Computed values

Crystal  Space group  Case  Method  Remark  Result  experiment
CuAuBrI  Pmm2  at 6 GPa  PBEsol  -  volume per atom 24.5 A^3/atom  -
Bi3SbTe6  C2/m, no. 12  -  r2SCAN+rVV10  doubtful: it includes the strain energy of another functional's geometry  enthalpy of formation -0.23 eV per atom  -
ordered Mg0.5Cd0.5SnO3  R3, no. 146  -  MS2  -  reciprocal of the direction-averaged inverse hole effective mass 2.229 m0  -
FePdPt2  P4/mmm, no. 123  using the FePdNi2 cell parameters  LDA  -  calculated band-gap energy 0.00 eV  -
CsSnBr2I  Amm2, no. 38  uniaxial [001] strain of +1%  PBEsol  -  energy difference ΔE with respect to the unstrained lattice 0.268 meV atom⁻¹; σ (uniaxial, tension positive) 0.219 GPa  -
ordered CdS0.2Te0.8  R3m, no. 160  -  PBEsol  -  volume per atom 32.2 A^3/atom  -
NaLi2H3  P-3m1, no. 164  uniaxial [11-20] strain of -1%  MACE-MPA-0 (machine-learned potential)  -  energy difference ΔE with respect to the unstrained lattice 0.227 meV atom⁻¹; σ (uniaxial, tension positive) -0.726 GPa  -
CdPbSe2  R-3m, no. 166  using the MgPbSe2 cell parameters  PBEsol  -  average nearest-neighbor distance 2.851 Å; average distance from the Cd site to its 6 nearest neighbors 2.801 Å  -
RuCuAl4  P2_1/m, no. 11  uniaxial [001] strain of -1.5%  PET-MAD-S 1.6 (machine-learned potential)  -  energy difference ΔE with respect to the unstrained lattice 1.710 meV atom⁻¹; σ (uniaxial, tension positive) -2.103 GPa  -
TiNbAlC  P-3m1  +2.4% uniaxial strain along [1-100], other dimensions held  LDA  doubtful: the k-mesh, or the interpolation on it, may be too coarse  DOS near E_F (about ±0.2 eV) 0.310 states/eV per atom  -
Cd3MnTe4  Pmm2, no. 25  +3% (001) biaxial strain  B3LYP  -  calculated band-gap energy 1.94 eV  -
SnPt2S3Se3  P3m1  -  r2SCAN+D3(BJ)  -  lattice constant a 3.664 Å; c-axis lattice parameter 16.46 Å; ρ 7.303 g/cc; average nearest-neighbor distance 2.510 Å; shortest Sn–neighbor distance in the first coordination shell 2.666 Å; longest Sn–neighbour distance in the first coordination sphere 2.670 Å  -
ordered Hf0.5Zr0.5Cl4  P2, no. 3  (100) in-plane biaxial strain of +2%, no out-of-plane cell relaxation  HSE06@PBE  -  calculated band-gap energy 5.27 eV  -
LaAlTa2S8  Cm  -  PBE  -  volume per atom 24.1 A^3/atom  -
Li6ZnO4  P4_2/nmc, no. 137  +0.5% (001) biaxial strain  HSE06@PBE  -  calculated band-gap energy 5.26 eV  -
Ag2S  Cmcm, no. 63  -  PBEsol  doubtful  static dielectric constant 14.1  Ag2S (P21/c): static permittivity = 10 (300 K)